Calculated properties

Calculations on Hf₂O₅SZr [P2₁/c] with r2SCAN+rVV10 yield a bulk modulus B of 171 GPa.

Calculations on GeSc₂SeSi₂Zr₂ [Cmcm] with r2SCAN yield a bulk modulus B of 112 GPa.

With PBEsol, we obtain for Mo₁₂N₂₁Sc₄ [Cm] a bulk modulus B of 292 GPa.

Calculations on AcLaO₂ [R-3m] with r2SCAN yield a bulk modulus B of 88 GPa.

Calculations on Mg₂N₂OSr₂ [R-3m] with r2SCAN yield a bulk modulus B of 99 GPa.

Calculations on F₁₂InNa₃Zn₄ [Im-3] with r2SCAN+rVV10 yield a bulk modulus B of 88 GPa.

With r2SCAN+rVV10, we obtain for YGeCl [P4/nmm] a bulk modulus B of 67 GPa.

Calculations on Ca₃CdMgSb₂Te₂ [R3m] with r2SCAN+rVV10 yield a bulk modulus B of 43 GPa.

With r2SCAN+rVV10, we obtain for AgZn2GaTe4 [I-42m] a bulk modulus B of 51 GPa.

With r2SCAN+rVV10, we obtain for Cd₁₄Se₁₆Ti [P-42m] a bulk modulus B of 46 GPa.

Calculations on AlCuNiZn [F-43m] with r2SCAN yield a bulk modulus B of 155 GPa.

With r2SCAN+D4, we obtain for TaSe [R-3m] a bulk modulus B of 53 GPa.